Simulation summary

Within DFT (PBE), Cs2Ca8Pb3Bi2 (I4/mmm) is found to have a heat of formation of -0.6 eV per atom. Within hybrid DFT (HSE06), NbSe2I2 (P-1) is found to have a theoretical band gap of 1.8 eV. Co1 Na1 S2 (No. 227) was studied in DFT (r2SCAN), where its theoretical density equals 3.88 g cm⁻³, its energy relative to competing phases equals 60 meV atom⁻¹ and its cohesive energy of the solid equals 3.70 eV per atom. Within DFT (r2SCAN), Bi2 Cs2 La1 Li1 (No. 72) is found to have a heat of formation of -0.8 eV per atom.